Computed values

Compound, Symmetry, System, Theory, Remark, ¹⁴N isotropic hyperfine coupling constant [MHz], Dipolar hyperfine coupling T of ¹⁴N (A∥ = A_iso + 2T) [MHz]
beta-Si3N4, P63/m, "interstitial Ta, charge +3, spin 1, about S6 symmetry, nucleus: N with 3 Si at 1.78 to 1.80 Å and 1 Ta at 2.34 Å, 2.34 Å from the atom with the most spin, mean of 6 alike", r2SCAN on HSE06 geometries, in a test radical the isotropic part was over 25% off the all-electron value, 0.06, -0.28